Simulation summary

Task: estimate the r2SCAN+rVV10 result for a Ga monomer on Cu(111).
Answer: d$_{min}$(adatom–Cu) at the saddle point of the lowest-energy hopping path 2.40 Å, height above the topmost atom of the clean surface at the saddle point of the lowest-barrier hop 1.97 Å, q$_{Bader}$ at the saddle point of the easiest hop 0.32 e and magnitude of the Hirshfeld atomic spin population N↑ − N↓ of the adatom at the easiest hop's saddle point 0.00 μB